We ran DFT-r2SCAN on an In atom (bonded to 6 O; to 5 O without the defect; 1.99 Å from the defect) at an O vacancy (charge +2; the missing O was bonded to 2 In and 1 Zn; nearest metals In at 2.0 Å, In at 2.1 Å, Zn at 2.3 Å, Ga at 3.1 Å and Zn at 3.2 Å) in amorphous InGaZnO4 of low density (5.24 g/cm³) (remark: not checked against measurements; a learned potential made the glass; includes a lasting rearrangement of the glass; without the cell's charged background, about 0.2 eV higher per unit of positive charge; with the core hole its sign may differ) and found that its initial-state In 1s core-level binding energy shift relative to the In average in the defect-free film is 0.48 eV and its initial-state ΔBE(In 1s) vs. the same atom without the defect is 0.33 eV.